DFT results

## AlIn4AgSe8 (P-42m)
DFT-PBEsol results
lowest optical phonon frequency at Γ (imaginary shown as negative): 34.43 cm^-1

## Ti3Y5N8 (I4/mmm), ordered, space group C2/m, 58% unlike pairs
SevenNet-0 (machine-learned potential) results
lowest optical phonon frequency at Γ (imaginary shown as negative): -189.7 cm^-1

## W2Hf5 (R-3m)
PET-MAD-S 1.6 (machine-learned potential) results
lowest optical phonon frequency at Γ (imaginary shown as negative): 27.16 cm^-1

## Ga2HgRhSr (P4/mmm)
vdW-DF3-opt2 results
lowest optical phonon frequency at Γ (imaginary shown as negative): 21.31 cm^-1